compound & space group & method & atomic volume [Å^3/atom] \\
\hline
Ag$_5$Pd$_3$Al & Imm2 & MACE-MPA-0 (machine-learned potential) & 17 \\